{"formula": "amorphous SiO2 with 4.1 OH/nm²", "case": "reaction O-H* + Ru(EtCp)2 → O-Ru(EtCp)* + EtCpH (Ru(EtCp)2 = bis(ethylcyclopentadienyl)ruthenium) at a full inhibitor layer of butyltrihydroxysilane (bound by Si(nBu)(OH)3 + H* → SiC4H11O2* + H2O; 2.8 per nm²), less one molecule per cell,, in-plane cell area 1.45 nm², pressure of the gas 10 Pa", "xc": "transition-state theory on ωB97M-V//r2SCAN+rVV10", "remark": "not checked against measurements; one patch of a glass that a learned potential made; the separated products may be too high; the slab has a lower form; with estimated vibrations", "k_B T² d ln k_des/dT for the gaseous product at 250 °C [eV]": 0.86, "lg(k_des/s⁻¹) for gaseous product desorption, T = 250 °C": 9.4}
{"formula": "β-Si3N4(0001) slab carrying 6.0 OH and 6.0 NH surface groups per nm²", "case": "reaction O-H* + Ru(EtCp)2 → O-Ru(EtCp)* + EtCpH (Ru(EtCp)2 = bis(ethylcyclopentadienyl)ruthenium) at a full inhibitor layer of bis(dimethylamino)dimethylsilane (bound by SiMe2(NMe2)2 + H* → SiC4H12N* + C2H7N; 2.0 per nm²), less one molecule per cell,, in-plane cell area 1.50 nm², pressure of the gas 10 Pa", "xc": "transition-state theory on rev-vdW-DF2//r2SCAN+rVV10", "remark": "not checked against measurements; the slab has a lower form; with estimated vibrations", "k_B T² d ln k_des/dT for the gaseous product at 250 °C [eV]": 1.29, "lg(k_des/s⁻¹) for gaseous product desorption, T = 250 °C": 7.2}